First-principles data

| Compound | System | Method | Remark | Overall reaction energy per atom removed [eV] |
|---|---|---|---|---|
| fluorinated rutile SnO2(110), with 9.3 F per nm² | reaction Sn* + 4 F* + 4 Sn(acac)2(g) → Sn vacancy + Sn(acac)4(g) + 4 SnF(acac)(g) at a top Sn atom (originally bonded to 5 O and 1 F), 1.29 nm² cell | rev-vdW-DF2//r2SCAN+rVV10 | r2SCAN+rVV10 missed its lab check on which materials etch; sensitive to the slab's thickness | 4.23 |